DFT results

[HSE06 hybrid DFT] fluorite-type MgF2 in Fm-3m: calculated band gap = 8.6 eV; vs experiment: MgF2 (P42/mnm): band gap 12.2 eV
[DFT-LDA] HOTl in P-1 (remark: doubtful: it relaxed to a cell whose proportions differ from the given one's by over 8%): calculated band gap = 0.0 eV
[HSE06 hybrid DFT] O8PbSc4Sr in P-31m: calculated band gap = 4.4 eV
[PBEsol+DMFT] V4FeIr5 in P4/mmm: calculated band gap = 0.0 eV
[HISS] La6Co2Pd in P-31m: calculated band gap = 0.0 eV
[HSE12s] plutonium(III) oxysulfide in P-3m1, +2.4% uniaxial strain along [0001], other dimensions held: calculated band gap = 1.4 eV
[DFT (PBEsol)] ordered Cd0.5Zn0.5Se0.875Te0.125 in Pmm2, +4.5% shear strain between [001] and [100]: calculated band gap = 0.5 eV
[DFT (PBEsol)] BiErZr in P4/nmm, at 4.5 GPa: calculated band gap = 0.0 eV
[DFT-LDA] Al3As6PSb4 in R3m: calculated band gap = 0.0 eV
[r2SCAN-L] Pb4SSnTe4 in R-3m: calculated band gap = 0.7 eV
[r2SCAN meta-GGA] HgNa6Sn2 in C2/m: calculated band gap = 0.0 eV
[EV93] O8P2RbTa in C2/m, +1.5% uniaxial strain along [001]: calculated band gap = 3.7 eV
[DFT (PBEsol)] In2W3O12 in Pbcn, +3% biaxial strain in the (001) plane, other dimensions held: calculated band gap = 4.2 eV
[HSE06 hybrid DFT] Fe3RuZn4 in P4/mmm, on the lattice of RuFe3Al4 (remark: doubtful: the cell isn't fully relaxed): calculated band gap = 0.0 eV
[DFT (PBEsol)] Mo3Ti2 in R-3m: calculated band gap = 0.0 eV
[r2SCAN-L] ordered Hg0.5Cd0.5Se0.25Te0.75 in P3m1: calculated band gap = 0.0 eV